Calculated properties

According to rev-vdW-DF2, atomic H on the Si-terminated CoSi2(111) surface (2.0 H atoms/nm², most stable site) has a greatest distance moved by a host atom of 0.12 angstrom and a host deformation energy of 0.07 eV. At the rev-vdW-DF2 level, the transition state for diffusion of N into the Mo(111) surface (1.9 N atoms/nm², between its most stable site on the surface and that up to 2.15 Å deep) shows a greatest distance moved by a host atom of 0.45 angstrom and a host deformation energy of 1.52 eV. At the rev-vdW-DF2 level, atomic hydrogen incorporated interstitially just below the (100)-oriented Rh surface (H in its lowest-energy position at depths up to 2.15 Å, 1.7 atoms nm⁻²) shows a greatest distance moved by a host atom of 0.09 angstrom and a host deformation energy of 0.11 eV. At the rev-vdW-DF2 level, the transition state for diffusion of P into the Al-terminated γ-TiAl(110) surface (indices of the four-atom cell, 1.5 P atoms/nm², between its most stable site up to 2.15 Å deep and that 2.15 to 5 Å deep) (remark: a whole plane shifted sideways, so it may depend on the slab's size) shows a greatest distance moved by a host atom of 0.85 angstrom and a host deformation energy of 3.29 eV. At the rev-vdW-DF2 level, the transition state for N diffusion into Ni/Si-terminated NiSi(111) (axes b < a < c, the most weakly bound atom of an adsorbed layer of 5.2 N atoms/nm² (4 per cell), with the others left on the surface, between its most stable site on the surface and that up to 2.15 Å deep) (remark: the layer reconstructs the surface, and other reconstructions may be lower) shows a maximum host displacement Δr_max due to all N atoms in the cell of 1.66 angstrom and an energy cost of the host-lattice distortion caused by all N atoms in the cell together of 3.36 eV. At the rev-vdW-DF2 level, the transition state for N diffusion into Al/Sc-terminated Al3Sc(111) (N coverage 1.1 atoms/nm², between the most stable subsurface sites at depths of up to 2.15 Å and 2.15–4.3 Å) shows a greatest distance moved by a host atom of 0.41 angstrom and a host deformation energy of 0.56 eV. According to rev-vdW-DF2, the transition state for F penetration into the Si-terminated Mo3Si(110) surface (F coverage 1.5 atoms/nm², between the most stable subsurface sites at depths of up to 2.15 Å and 2.15–4.3 Å) has a greatest distance moved by a host atom of 0.51 angstrom and a host deformation energy of 2.40 eV. According to rev-vdW-DF2, atomic hydrogen occupying a subsurface interstice of the stepped Ir(211) facet (H areal density 1.4 nm⁻², energetically preferred site between 2.15 and 4.3 Å deep) has a greatest distance moved by a host atom of 0.07 angstrom and a host deformation energy of 0.15 eV. At the rev-vdW-DF2 level, an interstitial H atom beneath the Al3Ta(110) surface with Al termination (H areal density 1.4 nm⁻², energetically preferred site between 2.15 and 4.3 Å deep) shows a greatest distance moved by a host atom of 0.12 angstrom and a host deformation energy of 0.18 eV. At the rev-vdW-DF2 level, the transition state for N diffusion into Al/Ni-terminated NiAl(110) (N coverage 1.4 atoms/nm², between the most stable subsurface sites at depths of up to 2.15 Å and 2.15–4.3 Å) shows a greatest distance moved by a host atom of 0.35 angstrom and a host deformation energy of 1.01 eV. According to rev-vdW-DF2, atomic oxygen occupying a subsurface interstice of the stepped Ru(10-15) facet (O areal density 1.0 nm⁻², energetically preferred site between 2.15 and 4.3 Å deep) has a greatest distance moved by a host atom of 0.33 angstrom and a host deformation energy of 2.09 eV. At the rev-vdW-DF2 level, atomic Si on the Cu(111) surface (2.0 Si atoms/nm², most stable site) shows a greatest distance moved by a host atom of 0.06 angstrom and a host deformation energy of 0.05 eV. According to rev-vdW-DF2, subsurface chlorine occupying an interstitial position in Al-terminated theta-CuAl2(001) (Cl in its lowest-energy position at depths up to 2.15 Å, 1.4 atoms nm⁻²) has a greatest distance moved by a host atom of 0.97 angstrom and a host deformation energy of 1.86 eV. According to rev-vdW-DF2, subsurface interstitial N under the Si-terminated tetragonal MoSi2(112) surface (1.2 N atoms/nm², most stable site up to 2.15 Å deep) has a greatest distance moved by a host atom of 0.65 angstrom and a host deformation energy of 1.57 eV. At the rev-vdW-DF2 level, the surface-bound B atom on the Al-terminated RuAl(100) slab (1.4 B atoms per nm², energetically preferred site) shows a greatest distance moved by a host atom of 0.14 angstrom and a host deformation energy of 0.37 eV. According to rev-vdW-DF2, the transition state for diffusion of H into the Pd(111) surface (1.7 H atoms/nm², between its most stable site on the surface and that up to 2.15 Å deep) has a greatest distance moved by a host atom of 0.11 angstrom and a host deformation energy of 0.13 eV.